Calculated properties

According to WC, LiInTaNbN4 (space group F222) (remark: doubtful: it includes the strain energy of another functional's geometry) has an excess enthalpy over a mechanical mixture of I-4m2 LiInTa2N4 and I-4m2 LiInNb2N4 of -6.426 meV per atom.

At the PBEsol level, ordered LiInTa1.5Nb0.5N4 (space group No. 21) shows an excess enthalpy over a mechanical mixture of I-4m2 LiInTa2N4 and I-4m2 LiInNb2N4 of -8.084 meV per atom.

According to PBEsol, ordered LiInTa0.5Nb1.5N4 (space group No. 21) has an excess enthalpy over a mechanical mixture of I-4m2 LiInTa2N4 and I-4m2 LiInNb2N4 of -9.955 meV per atom.